Simulation summary

We ran r²SCANh on tetragonal FeVSbO6 (space group #102) and found that its total magnetic moment per atom is 0.00 μ_B/atom.
When hexagonal Hf6NiGa2 (space group #189) is calculated with r2SCAN meta-GGA, the volume per atom is 19.2 Å3/atom.